Cu<sub>3</sub>AsS<sub>4</sub> (space group I-42m, no. 121)
functional: HSE12
electronic DOS in a window of about ±0.4 eV centered on the Fermi energy: 0.000 states/eV per atom

Sc3NiAu2 (space group P4/mmm), Cd substituting for Au, 1 in 8
functional: GGA-PBEsol
electronic DOS in a window of about ±0.4 eV centered on the Fermi energy: 0.798 states/eV per atom

Ga<sub>4</sub>N<sub>3</sub>As (space group Pmn2<sub>1</sub>, no. 31), neutral vacancy on the Ga sublattice (VGa) (site 2 of 4), 32-atom cell
functional: SG4
electronic DOS in a window of about ±0.4 eV centered on the Fermi energy: 0.241 states/eV per atom

La3Pt4Ge2 (space group C2/m), neutral La vacancy (site 1 of 2), 27-atom cell
functional: r²SCAN
remark: doubtful: the cell's symmetry or starting geometry may have kept it from a lower structure
electronic DOS in a window of about ±0.4 eV centered on the Fermi energy: 0.612 states/eV per atom

barium cadmium antimonide Ba<sub>2</sub>Cd<sub>2</sub>Sb<sub>3</sub> (space group C2/m, no. 12), neutral vacancy on the Ba sublattice (VBa) (10-fold site), 28-atom cell
functional: GGA-PBEsol
remark: doubtful: it relaxed to a cell whose proportions differ from the given one's by over 8%
electronic DOS in a window of about ±0.4 eV centered on the Fermi energy: 0.387 states/eV per atom

intermetallic PtPd<sub>4</sub>Bi (space group C2/m, no. 12)
functional: HSE
electronic DOS in a window of about ±0.4 eV centered on the Fermi energy: 0.486 states/eV per atom

Sc<sub>4</sub>P<sub>3</sub>Te (space group P6<sub>3</sub>/mmc, no. 194), neutral vacancy on the P sublattice (VP) (site 1 of 2), 48-atom cell
functional: MVS
electronic DOS in a window of about ±0.4 eV centered on the Fermi energy: 0.311 states/eV per atom

barium gold tin arsenide Ba<sub>2</sub>Au<sub>3</sub>Sn<sub>4</sub>As (space group P-4m2, no. 115), neutral native Au interstitial (Au<sub>i</sub>), 30-atom cell
functional: SG4
electronic DOS in a window of about ±0.4 eV centered on the Fermi energy: 0.364 states/eV per atom